First-principles data

PBEsol predicts that CoPd in P-6m2, hexagonal (ε_[11-20] = -1.2%, uniaxial) has a cell parameter a of 2.653 Å, a cell parameter along the c axis of 4.198 Å, a mass density of 10.82 g/cc, an average nearest-neighbour interatomic distance of 2.595 Å, a shortest center-to-vertex distance in the Pd coordination polyhedron of 2.595 Å and a maximum distance from Pd to its first-shell neighbors of 2.653 Å.

PBE+U predicts that Ag6TiV2F18 in P1, triclinic has a cell parameter a of 5.384 Å, a cell length b of 9.640 Å and a cell parameter along the c axis of 9.794 Å.

PBE gives NbCu2 in P6422 a cell parameter a of 4.608 Å, a cell parameter along the c axis of 7.024 Å, a mass density of 8.486 g/cc, an average nearest-neighbour interatomic distance of 2.594 Å, a shortest center-to-vertex distance in the Nb coordination polyhedron of 2.638 Å and a maximum distance from Nb to its first-shell neighbors of 2.704 Å.

PBEsol predicts that MgCd2PAs in P3m1 has a cell parameter a of 4.217 Å, a cell parameter along the c axis of 6.797 Å, a mass density of 5.631 g/cc, an average nearest-neighbour interatomic distance of 2.687 Å, a shortest center-to-vertex distance in the Cd coordination polyhedron of 2.623 Å and a maximum distance from Cd to its first-shell neighbors of 3.021 Å.

PBE+D3(BJ) gives In2GaSeS3 in P3m1, trigonal a cell parameter a of 3.951 Å, a cell parameter along the c axis of 12.76 Å, a mass density of 4.566 g/cc, an average nearest-neighbour interatomic distance of 2.484 Å, a shortest center-to-vertex distance in the In coordination polyhedron of 2.526 Å and a maximum distance from In to its first-shell neighbors of 2.791 Å.

PBEsol predicts that RuCuAl12 in Amm2, orthorhombic has a cell parameter a of 8.818 Å, a cell length b of 7.507 Å, a cell parameter along the c axis of 6.606 Å, a mass density of 3.709 g/cc, an average nearest-neighbour interatomic distance of 2.558 Å and a shortest center-to-vertex distance in the Ru coordination polyhedron of 2.498 Å.

PBE+U predicts that Bi2V2O7 in Fd-3m, cubic has a cell parameter a of 10.35 Å.

PBE gives GaAl5As6 in Cm (+1% uniaxial strain along [100]) a cell parameter a of 15.20 Å, a cell length b of 4.047 Å, a cell parameter along the c axis of 9.638 Å, a mass density of 3.809 g/cc, an average nearest-neighbour interatomic distance of 2.483 Å and a shortest center-to-vertex distance in the Ga coordination polyhedron of 2.496 Å.

PBE predicts that Cr7MoN8 in Cm (+0.75% biaxial strain in the (001) plane) (remark: doubtful) has a cell parameter a of 9.572 Å, a cell length b of 5.529 Å, a cell parameter along the c axis of 5.156 Å, a mass density of 6.962 g/cc, an average nearest-neighbour interatomic distance of 1.987 Å and a shortest center-to-vertex distance in the Mo coordination polyhedron of 2.050 Å.

PBE gives ZnSiN2 in P3m1, trigonal ((11-20) biaxial strain, ε = +1%) a cell parameter a of 3.091 Å, a cell parameter along the c axis of 5.324 Å, a mass density of 4.616 g/cc, an average nearest-neighbour interatomic distance of 1.795 Å, a shortest center-to-vertex distance in the Zn coordination polyhedron of 1.962 Å and a maximum distance from Zn to its first-shell neighbors of 2.157 Å.

PBE gives ordered Mg0.5Zn0.5O in Pmn2_1, orthorhombic a cell parameter a of 3.300 Å, a cell length b of 5.669 Å, a cell parameter along the c axis of 5.241 Å, a mass density of 4.122 g/cc, an average nearest-neighbour interatomic distance of 1.990 Å and a shortest interatomic distance involving Zn of 1.998 Å.

r2SCAN gives Hf3C2 in P6_3/mmc, hexagonal (at p = 3 GPa) a cell parameter a of 3.248 Å, a cell parameter along the c axis of 16.18 Å, a mass density of 12.56 g/cc, an average nearest-neighbour interatomic distance of 2.227 Å, a shortest center-to-vertex distance in the Hf coordination polyhedron of 2.202 Å and a maximum distance from Hf to its first-shell neighbors of 2.329 Å.